First-principles data

When Pd6ZnAl [P4/mmm] is calculated with r²SCAN, the Drude plasma energy ħΩ_p is 5.53 eV, the rms Fermi velocity ⟨v_F²⟩^(1/2) is 4.38 ×10⁵ m/s, the resistivity–mean free path product (ρλ) is 8.56 ×10⁻¹⁶ Ω m², the minimum plasma frequency is 5.22 eV, the maximum Drude plasma frequency is 5.67 eV and the product of bulk resistivity and mean free path (ρ_0λ) along the optimal axis is 8.32 ×10⁻¹⁶ Ω m².
We ran r²SCAN on A15 V3As [Pm-3n] and found that its Drude plasma energy ħΩ_p is 2.31 eV, its rms Fermi velocity ⟨v_F²⟩^(1/2) is 2.55 ×10⁵ m/s and its resistivity–mean free path product (ρλ) is 24.5 ×10⁻¹⁶ Ω m².
When Li2PtH2 [Immm] is calculated with r²SCAN, the Drude plasma energy ħΩ_p is 4.44 eV, the rms Fermi velocity ⟨v_F²⟩^(1/2) is 10.8 ×10⁵ m/s, the resistivity–mean free path product (ρλ) is 27.9 ×10⁻¹⁶ Ω m², the minimum plasma frequency is 1.02 eV, the maximum Drude plasma frequency is 5.93 eV and the product of bulk resistivity and mean free path (ρ_0λ) along the optimal axis is 16.1 ×10⁻¹⁶ Ω m².
When La5Sn2Si [Pbam] is calculated with r²SCAN, the Drude plasma energy ħΩ_p is 1.46 eV, the rms Fermi velocity ⟨v_F²⟩^(1/2) is 2.26 ×10⁵ m/s, the resistivity–mean free path product (ρλ) is 57.2 ×10⁻¹⁶ Ω m², the minimum plasma frequency is 1.00 eV, the maximum Drude plasma frequency is 1.71 eV and the product of bulk resistivity and mean free path (ρ_0λ) along the optimal axis is 43.2 ×10⁻¹⁶ Ω m².
When BaLaPt2 [R-3m] is calculated with r²SCAN, the Drude plasma energy ħΩ_p is 4.32 eV, the rms Fermi velocity ⟨v_F²⟩^(1/2) is 6.56 ×10⁵ m/s, the resistivity–mean free path product (ρλ) is 17.7 ×10⁻¹⁶ Ω m², the minimum plasma frequency is 4.26 eV, the maximum Drude plasma frequency is 4.35 eV and the product of bulk resistivity and mean free path (ρ_0λ) along the optimal axis is 17.7 ×10⁻¹⁶ Ω m².
We ran r²SCAN on CePdAs [P63/mmc] and found that its Drude plasma energy ħΩ_p is 0.66 eV, its rms Fermi velocity ⟨v_F²⟩^(1/2) is 1.79 ×10⁵ m/s, its resistivity–mean free path product (ρλ) is 259 ×10⁻¹⁶ Ω m², its minimum plasma frequency is 0.59 eV, its maximum Drude plasma frequency is 0.70 eV and its product of bulk resistivity and mean free path (ρ_0λ) along the optimal axis is 250 ×10⁻¹⁶ Ω m².
When VAgAl2 [P4/mmm] is calculated with r²SCAN, the Drude plasma energy ħΩ_p is 3.29 eV, the rms Fermi velocity ⟨v_F²⟩^(1/2) is 4.69 ×10⁵ m/s, the resistivity–mean free path product (ρλ) is 22.7 ×10⁻¹⁶ Ω m², the minimum plasma frequency is 2.61 eV, the maximum Drude plasma frequency is 3.58 eV and the product of bulk resistivity and mean free path (ρ_0λ) along the optimal axis is 18.6 ×10⁻¹⁶ Ω m².
We ran r²SCAN on Mg2AgAu5 [I4/mmm] and found that its Drude plasma energy ħΩ_p is 7.47 eV, its rms Fermi velocity ⟨v_F²⟩^(1/2) is 11.5 ×10⁵ m/s, its resistivity–mean free path product (ρλ) is 10.6 ×10⁻¹⁶ Ω m², its minimum plasma frequency is 7.45 eV, its maximum Drude plasma frequency is 7.50 eV and its product of bulk resistivity and mean free path (ρ_0λ) along the optimal axis is 10.6 ×10⁻¹⁶ Ω m².